DFT results

[r2SCAN] Zr5Pb2C3 (R-3m), (01-15) surface: surface energy per unit area = 1.7 J m⁻²
[r2SCAN+rVV10] orthorhombic NbCo2Te2 (Pnma): calculated Eg = 0.0 eV
[r2SCAN] orthorhombic Mg4La3Si4 (Immm): shear modulus G = 30 GPa, Young's modulus (Y) = 77 GPa
[r2SCAN+rVV10] monoclinic SiAsN3 (P21): crystal density = 3.93 g cm⁻³, E_compound − E_competing phases = 366 meV atom⁻¹, cohesive energy per atom = 4.72 eV/atom